Simulation summary

wurtzite Al0.67Sc0.33N doped with 8.33% Ga on the cation sites, (0001) film, 0% epitaxial strain, one Al28Sc16Ga4N48 SQS supercell
functional: DFT-r2SCAN
remark: not checked against measurements
a-axis lattice parameter: 3.268 Å
c-axis lattice parameter: 5.038 Å

Si0.5Ge0.5(100)-(2×1), with one Cl on each dimer atom, etch step (*Ge)2(*SiCl)GeCl + H(g) → (*Ge)(*SiCl)GeHCl + *Ge• (H• breaking the Ge-Ge back bond), at a site with one Ge that starts bonded to Cl at 2.16, Ge at 2.44, Ge at 2.45 and Si at 2.47 Å, whose 2.45 Å bond breaks, 1.22 nm² cell
functional: r²SCAN+rVV10
remark: its k-points omit Γ, so the gap may be too wide; one random arrangement of the alloy
computed initial thin-slab band gap including surface states: 1.48 eV
computed band gap of the thin slab with adsorbed products, including surface states: 0.62 eV

threefold-coordinated Si atom with one dangling bond and three O neighbours, near the interface between SiO2 and Si0.5Ge0.5(001) strained to the Si lattice, 3.6 Å into the amorphous SiO2 from interface 2, total charge 0, reaction: Si• + HCl → Si-Cl + H
functional: DFT-HSE06
remark: one path at one site in one model; an end point may not be fully relaxed; not checked against measurements
energy of the initial state with respect to the neutral dangling bond plus free HCl: 0.11 eV
energy of the transition state with respect to the neutral dangling bond plus free HCl: 0.51 eV
ΔEFS vs. DB⁰ + HCl(g): -0.27 eV
ΔE_rxn (separated reactants → separated products): -0.37 eV

C-doped antipolar orthorhombic Pbca ZrO2 with 12.5% of the cation sites occupied by C, fully relaxed, single Zr28C4O64 SQS
functional: r²SCAN+rVV10
cell volume per cation: 34.04 Å^3

one N atom replacing one O atom in amorphous In-Ga-Zn oxide (In:Ga:Zn atomic ratio 3:2:1), at an O site originally bonded to Ga at 1.88 Å, Zn at 2.15 Å, In at 2.17 Å, Ga at 2.25 Å, Fermi level at the conduction band minimum, against ½N2 and ½O2
functional: DFT-r2SCAN
remark: a learned potential made the glass; not checked against measurements, and a related check on crystals missed; one site in one model
E_f (q = +1): 5.65 eV
E_f (q = -1): 3.55 eV

low-density amorphous InGaZnO4 (5.24 g/cm³), O atom (bonded to 1 In and 2 Ga; 2.38 Å from the defect) at an O vacancy holding one H (charge +1; as H on metal; the missing O was bonded to 2 In, 1 Ga and 1 Zn; nearest metals Ga at 1.8 Å, Zn at 2.0 Å, In at 2.5 Å, In at 3.1 Å and In at 3.7 Å)
functional: DFT-r2SCAN
remark: not checked against measurements; a learned potential made the glass; without the cell's charged background, about 0.2 eV higher per unit of positive charge; with the core hole its sign may differ
initial-state ΔBE(O 1s) vs. the O mean in the defect-free film: 0.40 eV
O 1s binding energy shift without final-state effects, relative to the same atom in the absence of the defect: 0.16 eV

a-HfO2 with an OH site density of 6.7 sites/nm², 1-hexene adsorbed, supercell area of 1.19 nm²
functional: transition-state theory on HSE06-D3(BJ)//r²SCAN+rVV10
remark: not checked against measurements; one patch of a glass that a learned potential made
Ea(molecular desorption, 250 °C) in the Arrhenius rate law: 0.92 eV
log10(k_des/s⁻¹) for molecular desorption at 150 °C: 5.9
log10(k_des/s⁻¹) for molecular desorption at 250 °C: 8.0
log10(k_des/s⁻¹) for molecular desorption at 350 °C: 9.4
log10(k_des/s⁻¹) for molecular desorption at 450 °C: 10.4

electron-impact ion-pair formation of V⁺ and I⁻ from gas-phase VI
functional: B2GP-PLYP-D3(BJ)//ωB97X-D3(BJ)
remark: not checked against measurements
thermodynamic threshold (T = 0 K): 6.68 eV

diamond cubic Si in Fd-3m, Pt on Si's site next to interstitial O, charge +1, Cs symmetry, local vibrational mode: the highest of 2, an asymmetric Si-O-Si stretch
functional: HSE06 at r²SCAN's lattice
harmonic frequency calculated in the 64-atom host supercell with one k-point: 1130 cm-1

dissociation of adsorbed CH3C(CH2)N into adsorbed CH3C(CH)N and H on Mo(111)
functional: optB88-vdW//rev-vdW-DF2
remark: the same calculation in rev-vdW-DF2 missed its lab check
forward barrier Ea,fwd, referenced to the adsorbed reactant: 0.30 eV

a-SiO2 with an OH site density of 4.1 sites/nm², reaction O-H* + Mo(cht)(CO)3 → O-Mo(CO)3(cht·H)* (Mo(cht)(CO)3 = tricarbonyl(cycloheptatriene)molybdenum) at a full inhibitor layer of bis(dimethylamino)dimethylsilane (bound by SiMe2(NMe2)2 + H* → SiC4H12N* + C2H7N; 2.1 per nm²), 1.45 nm² slab cell, gas phase at 10 Pa
functional: transition-state theory on optB88-vdW//r²SCAN+rVV10
remark: not checked against measurements; one patch of a glass that a learned potential made; the slab has a lower form; with estimated vibrations
log10 of the forward rate constant from the adsorbed state (s⁻¹) at 250 °C: -3.1

a-Si3N4 with an areal density of 4.3 per nm² for NH2 and 4.3 per nm² for NH, reaction [C2HN3]H* + RuO4 → [C2HN3]ORuO2(OH)* at a full inhibitor layer of 1,2,4-triazole (bound by triazole + NH2* → C2H2N3* + NH3; 3.4 per nm²), less one molecule per cell,, supercell area of 1.16 nm²
functional: optB88-vdW//r²SCAN+rVV10
remark: not checked against measurements; its edge-sharing tetrahedra may be unusually reactive; one patch of a glass that a learned potential made; the slab has a lower form
ΔE‡ relative to the separated reactants: 0.50 eV
activation energy from the adsorbed state: 1.20 eV
E(adsorbed products) − E(separated reactants): -1.30 eV